Within HISS, interstitial N2 in a-InGaZnO with In:Ga:Zn = 2:2:1 (mean of void-adjacent sites) (remark: a learned potential made the glass; not checked against measurements; a lower hop is often missed; one hop doesn't show how mobile it is; the sites that gave a value needn't be typical) is found to have a lowest barrier for an elementary N2 migration step at charge 0 of 1.31 eV.
Within r2SCAN + T-matrix and Boltzmann transport, interstitial P in alpha-Al2O3 [R-3c] (charge -1, no free-carrier scattering, 1e20 defects/cm³, averaged over directions) (remark: this method missed its lab check on dopants that give free carriers; the defect's scattering is probably a little low) is found to have a lattice thermal conductivity suppression (1 − κ_L/κ_L,0) at 300 K of 38 % and an increase in thermal resistivity at 300 K of 15 m K/kW.
F on O's site in amorphous InGaZnO4 (cooled at 270 K/ps) (at an O site originally bonded to Zn at 1.89 Å, Zn at 1.95 Å, Zn at 2.10 Å, In at 2.17 Å) was studied in HSE06 (remark: a learned potential made the glass; not checked against measurements; one site in one model), where its Fermi level, counted upwards from the conduction band minimum, at which the ion takes two electrons and parts into a neutral O vacancy and a distant ion (charge +1) equals 0.41 eV.
A surface Al atom (bonded to 8 Al, and to N of the adsorbate; 0.1 Å above the adsorbate-free surface's top heavy atom; one of 2 alike) beside intact adsorbed N2O on uncovered (111) face of aluminum (surface coverage 0.91 nm⁻²) was studied in r2SCAN+rVV10 (remark: at best metastable, as a reacted form is lower), where its shortest Al–Al bond length equals 2.72 Å, its longest Al–Al bond length equals 2.97 Å and its surface–adsorbate Al–N bond length equals 1.95 Å.
Within r2SCAN, an N vacancy near the interface of pseudomorphic Al0.5Ga0.5N on GaN(0001) (6.1 Å into the Al0.5Ga0.5N from interface 1, the Ga face, (0001), of GaN against Al0.5Ga0.5N, at a site bonded to 2 Al + 2 Ga) (remark: one site in one model; one charge is only metastable; the same calculation in HSE06 missed its lab check) is found to have an E(+3/+2) − E_V, with E_V of GaN of -0.03 eV, an E(+3/+1) − E_V, with E_V of GaN of -0.02 eV, an E(+2/+1) − E_V, with E_V of GaN of -0.02 eV, an E(+1/0) − E_V, with E_V of GaN of 2.63 eV and an E(0/-1) − E_V, with E_V of GaN of 3.02 eV.
Within PBEsol, diffusion of the pair of substitutional Sb and a vacancy on Si sites along the (101) twin boundary in MnP-type NiSi (remark: not checked against measurements) is found to have an E_segr vs the same defect in bulk NiSi (<0 = bound) of -0.33 eV.
Within r2SCAN, BaZrO3 [Pm-3m] (cubic perovskite structure, in tension along [111], other stresses relaxed) (remark: past the first instability in r2SCAN) is found to have a Ba-O bond length (most elongated bond of this type) under a tensile strain of 7.5% of 3.107 Å, a Ba-O bond length (most elongated bond of this type) under a tensile strain of 10% of 3.153 Å, a Ba-O bond length (most elongated bond of this type) under a tensile strain of 12.5% of 3.200 Å, a Ba-O bond length (most elongated bond of this type) under a tensile strain of 15% of 3.247 Å, a Ba-O bond length (most elongated bond of this type) under a tensile strain of 17.5% of 3.296 Å and a Ba-O bond length (most elongated bond of this type) under a tensile strain of 20% of 3.345 Å.
Within HSE06 (relaxed in HSE06), interstitial chlorine in amorphous indium gallium zinc oxide (In:Ga:Zn = 2:1:2) (remark: a learned potential made the glass; not checked against measurements; a lower hop is often missed; one hop doesn't show how mobile it is) is found to have a standard deviation over sites of the lowest single-hop barrier for Cl migration, charge -1 of 0.38 eV.
Within TASK on r2SCAN geometries, SiGe:Mg (F-43m, N_Mg = 3.7×10²⁰ cm⁻³, 1.56% of Ge sites) (long-range-ordered alloy, regularly spaced neutral dopants, constrained to the pristine r2SCAN cell, no SO coupling) (remark: not checked against measurements) is found to have a calculated intrinsic band gap of the host material of 1.105 eV.
One impact of a neutral 25 eV Ne atom on F-terminated Si(100)-(2×1) (one F per dimer atom) (0° incidence (along the normal), aimed 0.1 Å from the top Si atom, passing an F 1.5 Å above the top at 0.59 Å and an Si at the top at 0.10 Å, slab temperature 0 K, at the time the force on the projectile peaks) was studied in r2SCAN+rVV10 on r2SCAN geometries (remark: not checked against measurements; one trajectory, not a mean), where its potential energy relative to the slab at rest and the projectile at infinity equals 10.37 eV.
A surface As atom (bonded to 2 Ga and As; 0.2 Å below the adsorbate-free surface's top heavy atom) beside reacted SiMe3(NMe2) (turned into C5H16NSi (with H from the slab, with no bond to the surface)) on GaAs(100)-(2×2), ending in As dimers with one H each (surface coverage 0.78 nm⁻²) was studied in r2SCAN ΔSCF on r2SCAN+rVV10 geometries (remark: its lab check passed, but had no case like this; other products may be lower), where its ΔBE(As 3d5/2) vs. the substrate peak equals -0.22 eV, its As 3d5/2 BE shift from the substrate line (initial-state part only) equals -0.27 eV and its As 3d5/2 core-level shift from the substrate line (final-state part only) equals 0.05 eV.
Within binary-encounter-Bethe (BEB) theory on G0W0 levels//ωB97X-D3(BJ), gaseous BaO (name: barium monoxide) (remark: not checked against measurements; too low, as an outer core shell is left out) is found to have a total ionisation cross section σ_ion for 8 eV electrons of 1.76 Å², a total ionisation cross section σ_ion for 10 eV electrons of 3.42 Å², a total ionisation cross section σ_ion for 12 eV electrons of 4.76 Å², a total ionisation cross section σ_ion for 15 eV electrons of 6.28 Å², a total ionisation cross section σ_ion for 20 eV electrons of 7.92 Å² and a total ionisation cross section σ_ion for 30 eV electrons of 9.58 Å².
Within rev-vdW-DF2//r2SCAN+rVV10, B2H6 on an initially clean (110) surface of In0.5Ga0.5As (0.69 intact molecules per nm²) (remark: the same calculation in r2SCAN+rVV10 missed its lab check; the alloy is an ordered stand-in) is found to have an adsorption energy E_ads (negative = exothermic) of -0.28 eV.
YCoSi2 [Cmcm, no. 63] was studied in r2SCAN (remark: not checked against measurements), where its Fermi surface area (both spin channels included) equals 24.0 Å⁻², its ⟨v_F⟩ equals 5.76 ×10⁵ m/s and its Fermi-level DOS per atom equals 0.430 states/(eV atom).
the aqueous cleavage of the Si-O bond of Si(OH)3-OC(O)CH3 (a cluster model of deposited SiO2) by acid hydrolysis with H3O⁺ (explicit solvation by 3 further H2O, 1 mol dm⁻³ etchant, by an associative mechanism) was studied in ωB97M-V/C-PCM//B3LYP-D4 (remark: this method missed its lab check; probably too high, as the hydronium must stay beside the bond), where its Gibbs free energy of activation ΔG‡ at 25 °C for the greatest climb from the reactants or any previously reached minimum equals 63.6 kJ mol⁻¹ and its lg(k/s⁻¹) per bond from Eyring theory at 25 °C and c(etchant) = 1 mol/L equals 1.7.
the gas-phase dissociative electron attachment e⁻ + SeH(NHtBu) → Se(NHtBu) + H⁻ was studied in PBE0-D3(BJ)//ωB97X-D3(BJ) (remark: not checked against measurements), where its E_th (thermochemical, 0 K) equals 2.04 eV.
perovskite SrZrO3 with 2 N for O and 1 O vacancy in 8 formula units (lowest arrangement found, stress-free, space group P1, pseudocubic axes a ≤ b ≤ c) was studied in PBEsol on r2SCAN+rVV10 geometries (remark: this method missed its lab check), where its high-frequency dielectric constant along a equals 4.74, its ε_∞ along b equals 4.92 and its c-axis electronic dielectric constant equals 5.02.
Within PBE0-D3(BJ)/SMD//B3LYP-D4, the aqueous acid hydrolysis with H3O⁺ of the Ti–O bond of Ti(OH)3–OSi(OH)3 (cluster model of Ti silicate) (microsolvated by 3 additional H2O, c(etchant) = 1 mol/L, bond hydrolysis) (remark: this method missed its lab check; includes the metal's uptake of water; the metal may hold too few waters; forms with a further bridge, which can be much lower, were left out) is found to have a free energy of the pre-reaction complex with respect to the isolated reactants at 25 °C of 6.9 kJ mol⁻¹, a free energy barrier to Ti–O bond breaking measured from the isolated reactants at 25 °C of 33.6 kJ mol⁻¹ and a ΔG_PC relative to isolated reactants (T = 25 °C) of 27.2 kJ mol⁻¹.
Within r2SCAN with half a core hole, an O atom (of a hydroxyl; neighbours Zn at 2.11 Å (which has 4 O), In at 2.17 Å (5 O), In at 2.34 Å (6 O); H at 0.980 Å; 0.98 Å from the defect) at interstitial H (charge +1; as a hydroxyl; nearest metals Zn at 2.4 Å, In at 2.5 Å, Zn at 2.7 Å, In at 2.8 Å and Ga at 2.8 Å) in amorphous In-Ga-Zn oxide (In:Ga:Zn = 3:1:2) (1 eV broadening, energy scale calibrated to ZnO's measured peak) (remark: such values missed their lab check; a learned potential made the glass) is found to have an onset energy of the oxygen K-edge NEXAFS spectrum at the 0.25 Mb level of 533.64 eV, an O K-edge absorption centroid position in the 528–548 eV window of 539.45 eV and a X-ray energy at which the O K-edge absorption has its only peak of 538.9 eV.
The reaction GaCl3(g) → GaCl2* + Cl* (dissociative adsorption; GaCl2 goes to the In atom and Cl to the N atom) at two bonded surface atoms (bare In and bare N) on adsorbate-free InN(11-20) (lateral cell area of 1.40 nm²) was studied in r2SCAN+rVV10 (remark: other bonds change too), where its ZPE correction to the reaction energy, separated reactants → product equals 0.02 eV.
The etch step (*Si)SiCl3 + H(g) → *Si• + SiHCl3(g) (H• breaking the last Si-Si back bond; once the site has reacted with 2 Cl2) on Si0.5Ge0.5(100)-(2×1), with one Cl on each dimer atom (site where one silicon atom initially binds three chlorine atoms at 2.05, 2.06 and 2.06 Å and a second silicon at 2.46 Å, in-plane cell area 1.22 nm²) was studied in RPBE//r2SCAN+rVV10 (remark: not checked against measurements; includes the strain of a crowded layer; one random arrangement of the alloy), where its adsorption energy E_ads prior to reaction, with negative values for exothermic adsorption equals 0.07 eV, its reaction energy from the separated reactants to the separated products equals -4.89 eV, its final-state energy before desorption, relative to the separated reactants equals -4.69 eV and its product desorption energy equals -0.20 eV.
Within RPBE on r2SCAN geometries, La on Mo's site in Mo3Al [Pm-3n] (remark: not checked against measurements) is found to have a La impurity formation energy, referenced to bulk La and bulk Mo of 3.75 eV.
The reaction O-WCl4* + Si2H6 → O-WHCl3* + SiH2(SiH3)Cl (ligand swap with a co-reactant; following O-H* + WCl5 → O-WCl4* + HCl; the grafted W is bonded to one O and one OH of the surface) on α-cristobalite SiO2(101) surface with a single-silanol density of 4.9 nm⁻² (lateral cell area of 1.63 nm²) was studied in transition-state theory on rev-vdW-DF2//r2SCAN+rVV10 (remark: not checked against measurements; the reference surface relaxed to a lower form), where its log₁₀ of the rate of crossing the barrier from the gas, per free site, in s⁻¹, at p = 1 Torr and T = 100 °C equals -5.8, its log₁₀ of the rate of crossing the barrier from the gas, per free site, in s⁻¹, at p = 1 Torr and T = 200 °C equals -4.0, its log₁₀ of the rate of crossing the barrier from the gas, per free site, in s⁻¹, at p = 1 Torr and T = 300 °C equals -2.8, its log₁₀ of the rate of crossing the barrier from the gas, per free site, in s⁻¹, at p = 1 Torr and T = 400 °C equals -2.0, its log10 k_ads→TS (k in s⁻¹) at 100 °C equals 0.8 and its log10 k_ads→TS (k in s⁻¹) at 200 °C equals 3.3.
the reaction Ni(PF3)* → Ni* + PF3* on Ni-terminated δ-Ni2Si(100) (axes b < a < c) precovered with 8.6 SiCl per nm² (lateral cell area: 1.05 nm²) was studied in optB88-vdW//rev-vdW-DF2 (remark: this method puts whole depositions too far uphill; the layer rearranges into a higher form than its reference, and a lower one may exist; the layer rearranges into a lower form than its reference; the layer has a lower arrangement that the search missed), where its surface reaction energy ΔE, each adsorbate in its own cell equals -0.32 eV.